We ran vdW-DF2 on HfNbPt14 (space group Cmmm) (remark: doubtful: it includes the strain energy of another functional's geometry) and found that its mixing enthalpy with respect to I4/mmm HfPt7 and I4/mmm NbPt7 is -0.182 meV atom⁻¹.